Computed values

[PBEsol against the same mixture] PdBe2S3 (P42/mmc), compare: mixture: E(compound) − E(competing-phase mixture) in PBEsol = 28 meV/atom
[r²SCAN+rVV10] montroydite (HgO) (Pnma): mass density = 11.22 g cm⁻³, formation energy with respect to competing phases = -417 meV/atom, E_coh = 2.24 eV atom⁻¹; vs measured: density 11.1 g/cm³ (montroydite, orthorhombic, 277 K), cohesive energy 401.32 kJ/mol, or 2.0797 eV per atom (enthalpy of atomisation at 298 K)
[DFT-HSE06] RhHfYAs2 (R3m): calculated band-gap energy = 0.07 eV
[DFT-HSE06] glaserite-type V2ScK3O8: calculated band-gap energy = 4.71 eV
[DFT-PBE] Fe3AlO6 (R3): ΔEf = -1.65 eV atom⁻¹
[DFT-HSE06] PdRb2I5 (C2/m): calculated band-gap energy = 0.70 eV
[DFT-r2SCAN] γ-PbCsI3: mass density = 5.14 g cm⁻³, formation energy with respect to competing phases = -19 meV/atom, E_coh = 2.66 eV atom⁻¹
[DFT-HSE06] CsZn2BO3F2 (R32): calculated band-gap energy = 5.59 eV